PBE run on AgPt (space group #123) (remark: doubtful: the cell and its end members may not have kept one structure) finished: alloy formation energy referenced to the Fm3̄m phases of silver and platinum = 52.17 meV per atom